{"compound": "cesium silver oxide CsAgO", "space_group": "I4/mmm, #139", "system": "+1% equibiaxial strain in (001)", "method": "PET-MAD-S 1.6 (machine-learned potential)", "strain energy Es [meV/atom]": 0.766, "mean in-plane stress σ∥ (positive = tensile) [GPa]": 0.434}
{"compound": "Sb2STe2", "system": "two-dimensional crystal, ε_biax = -2.4% in plane", "method": "r2SCAN", "ionization potential [eV]": 5.2}
{"compound": "C", "system": "two-dimensional crystal, uniaxial strain εyy = +2%, y in-plane and ⊥ shortest lattice vector", "method": "r2SCAN", "work function Φ [eV]": 4.3}
{"compound": "W4SSe7", "space_group": "P3m1, #156", "system": "+1.2% equibiaxial strain in (0001)", "method": "PBE0@PBE", "remark": "doubtful: the step to a band edge, which was taken from another method's bands, may not hold here", "calculated bandgap energy [eV]": 1.8}
{"compound": "tungsten molybdenum nitride WMoN2", "space_group": "Cc, #9", "system": "-1% equibiaxial strain in (001)", "method": "PBEsol", "V/N [Å³/atom]": 10}
{"compound": "AlNO4", "space_group": "I-4, #82", "method": "HSE06@PBE", "calculated bandgap energy [eV]": 8.0}
{"compound": "cesium rubidium strontium iodide CsRbSr2I6", "space_group": "P4/mmm, #123", "method": "PBEsol", "crystallographic density Dx [g/cm^3]": 3.771, "mean nearest-neighbor separation [Å]": 3.428, "unit-cell edge length a [Å]": 6.335, "c [Å]": 12.67, "mean distance between the strontium site and the 6 closest atoms [Å]": 3.168}
{"compound": "Al3B5N8", "space_group": "Amm2, #38", "system": "P = 4 GPa", "method": "r2SCAN+D3(BJ)", "calculated bandgap energy [eV]": 3.2}